DFT results

The (11-20) surface of YScPd4Sn2 (R-3m) (4.6 Å film) was studied in HSE06 (remark: doubtful), where its DOS within ~0.2 eV of E_F equals 0.291 states/eV per atom. Within LDA, a (110)-oriented Y4HfN5 surface (No. 87) (thickness t = 5.3 Å) is found to have a DOS within ~0.2 eV of E_F of 0.448 states/eV per atom.